formula & symmetry & system & method & remark & result & observed \\
\hline
β-PbO & Pbcm & -0.8% uniaxial strain along [001] & r²SCAN+D3(BJ) & - & theoretical bandgap energy 2.46 eV & unstrained PbO (massicot, Pbcm): band gap = 2.8 eV \\
ZrNbMn$_{4}$ & F$\bar{4}$3m, cubic & parallel spin alignment & PBEsol & - & magnetic moment 0.47 μ_B/atom & - \\
Sn$_{3}$GeO$_{8}$ & Immm, orthorhombic & under biaxial strain of -2.4% in the (001) plane & r2SCAN & - & average volume per atom 11.0 A^3/atom & - \\
SmBi$_{2}$O$_{4}$Cl & P4/mmm, tetragonal & - & SevenNet-l3i5 (machine-learned potential) & - & E$_{f}$ -2.02 eV atom⁻¹ & - \\
K$_{2}$InSbI$_{6}$ & R3, rhombohedral & - & PET-OMAD-S (machine-learned potential) & - & average volume per atom 44.1 A^3/atom & - \\
SrGeH$_{6}$ & R$\bar{3}$m, rhombohedral & - & r2SCAN & - & θ$_{D}$ from the mean sound velocity 411.9 K & - \\
C$_{4}$H$_{6}$S$_{2}$ & Fdd2, orthorhombic & - & PBEsol+D3(BJ) & doubtful: it relaxed to a cell whose proportions differ from the given one's by over 8% & theoretical bandgap energy 3.59 eV & - \\
Ge$_{2}$Si$_{11}$C & Imm2, orthorhombic & - & GFN1-xTB (tight binding) & - & average volume per atom 20.4 A^3/atom & - \\